DFT results

Q: What does PET-OMat-S (machine-learned potential) give for YGaAl3N5 (Imm2) (remark: doubtful: the cell is unstable against strain in DFT)?
A: The isotropic shear modulus μ (Hill approximation) is 58.01 GPa, the Young's modulus (Voigt–Reuss–Hill average) is 155.6 GPa, the ν_H is 0.341, the longitudinal wave velocity of the polycrystalline aggregate is 7.557 km/s, the transverse elastic wave velocity in the polycrystal is 3.712 km/s and the Debye temperature derived from elastic moduli is 538.9 K.